Calculated properties

tetragonal Ce2 Pt4 Sn3 Zn1 [P-4m2] (ε_biax = -0.75% in the (110) plane) was studied in PBEsol, where its strain perpendicular to the (110) plane equals 1.448 %.
Zr4N2O5 [I4cm] (-1% biaxial strain in the (110) plane) was studied in r²SCAN, where its strain perpendicular to the (110) plane equals 0.848 %.
Within r²SCAN, tetragonal Cu1 Ga4 Ir3 La2 [P-4m2] (ε_biax = +2% in the (110) plane) is found to have a strain perpendicular to the (110) plane of -3.153 %.
tetragonal Ir1 Mg1 Sc2 [P4/mmm] (ε_biax = -0.5% in the (110) plane) was studied in r²SCAN, where its strain perpendicular to the (110) plane equals 0.540 %.
BaLa2O2 [I4/mmm] (+3% biaxial strain in the (110) plane) was studied in r²SCAN, where its strain perpendicular to the (110) plane equals -0.942 %.
Within HSE06, tetragonal Hg2 Mg1 S1 Te2 [I-4m2] (ε_biax = +0.5% in the (110) plane) is found to have a strain perpendicular to the (110) plane of -0.679 %.
tetragonal Ga1 Hf2 O6 Rb1 [P4/mmm] (ε_biax = +3% in the (110) plane) was studied in r²SCAN, where its strain perpendicular to the (110) plane equals -1.615 %.
Within r²SCAN, HfZrZn2Ga4 [I4/mmm] (-0.5% biaxial strain in the (110) plane) is found to have a strain perpendicular to the (110) plane of 0.300 %.
tetragonal Au1 Cd2 Co2 Rh1 Ta2 [P-4m2] (ε_biax = +1% in the (110) plane) was studied in PBEsol, where its strain perpendicular to the (110) plane equals -0.888 %.
tetragonal Cr1 Mn1 Pt6 [P4/mmm] (ε_biax = +1% in the (110) plane) was studied in r²SCAN, where its strain perpendicular to the (110) plane equals -0.868 %.
Within r²SCAN, tetragonal Ga2 Hg2 Sr1 [P4/nmm] (ε_biax = -2% in the (110) plane) is found to have a strain perpendicular to the (110) plane of 2.076 %.
Nb5Ag2 [I4/mmm] (-2.4% biaxial strain in the (110) plane) was studied in r²SCAN, where its strain perpendicular to the (110) plane equals 2.392 %.
Within r²SCAN, W5Si3 [I4/mcm] (+0.8% biaxial strain in the (110) plane) is found to have a strain perpendicular to the (110) plane of -0.555 %.
tetragonal Cu2 Se4 Si1 [I-42m] (ε_biax = +2.4% in the (110) plane) was studied in r²SCAN, where its strain perpendicular to the (110) plane equals -2.576 %.
Within PBEsol, tetragonal Cd5 Fe1 Y1 [P4/mmm] (ε_biax = +0.8% in the (110) plane) (remark: not the ground state) is found to have a strain perpendicular to the (110) plane of -0.820 %.
Within PBEsol, tetragonal Al1 B1 N2 [P-4m2] (ε_biax = +1.5% in the (110) plane) is found to have a strain perpendicular to the (110) plane of -1.331 %.